First-principles data

[SevenNet-0 (machine-learned potential)] ZrNbW4Cr2N4 in I4mm: formation energy = -0.6 eV per atom
[HSE06] tetragonal FrRb2TaTe4 in I-42m, (100) facet, 8.7 Å thick film: mean distance to the nearest neighbour = 3.029 Å, distance between the film's outermost nuclei = 7.983 Å, shortest distance between two atoms = 2.587 Å
[HSE06+D3(BJ)] trigonal Hf2TiSnS8 in P3m1, neutral point defect H_i, periodic cell with 36 atoms: calculated widest gap near the Fermi level = 1.033 eV, calculated gap between filled and empty levels = 0.000 eV
[r2SCAN] monoclinic In8P4As3Sb in Cm, neutral point defect Vac_In (site 6 of 8), periodic cell with 32 atoms: calculated widest gap near the Fermi level = 0.327 eV, calculated gap between filled and empty levels = 0.000 eV
[HSE06+D3] ScSbSeTe2 in C2/m, sheet, 2 layers: cleavage energy = 0.2 J/m²
[r2SCAN] tetragonal Hf3ZrRh2 in P4/mmm, (110) facet, 4.6 Å thick film: mean distance to the nearest neighbour = 2.657 Å, distance between the film's outermost nuclei = 2.326 Å, shortest distance between two atoms = 2.581 Å
[LAK] cubic Li2RhGa in F-43m: density of states within about 0.4 eV of the Fermi level = 0.303 states/eV per atom
[MEAM (force field)] MnFe3CoNi in P4mm (remark: without LO-TO splitting): highest zone-center phonon = 267 cm⁻¹
[HSE06] tetragonal LaCu2P2 in I4/mmm, (100) facet, 3.9 Å thick film: calculated band gap = 0.0 eV
[PBEsol] LaAg4 in Cmcm: formation energy = -0.1 eV per atom
[r²SCAN+D3(BJ)-ATM+SOC] orthorhombic YSI in Pmmn, two-dimensional crystal, 1-layer slab: hole mass (harmonic mean over directions) = 0.513 m_e
[LDA] monoclinic ZrSn3Te7S in Pm: calculated band gap = 0.0 eV
[HSE06] MgTl2CoF6 in Fm-3m, Hg substituting for Tl, 1 in 6: net spin moment of the cell = 10 μB, largest spin moment on one atom = 2.785 μB
[HISS] rhombohedral MnV2ZrO6 in R3, neutral point defect H_i, periodic cell with 40 atoms (remark: doubtful): calculated widest gap near the Fermi level = 1.890 eV
[r²SCAN+rVV10] tetragonal Zr2PtAu3 in P4mm, point defect Mo_Zr (next to 6 Au and 4 Pt), site fraction 1/8: density of states within about 0.4 eV of the Fermi level = 0.408 states/eV per atom, spin polarisation near the Fermi level = 17.08 %, net spin moment of the cell = 1.943 μB, largest spin moment on one atom = 1.145 μB
[r2SCAN] MgLaSn in P63/mmc, Al substituting for Sn, 1 in 12: lattice constant a = 4.842 Å, lattice constant c = 16.83 Å, mean distance from the doped site to its 3 nearest neighbours = 2.782 Å, change in volume per atom = -0.649 %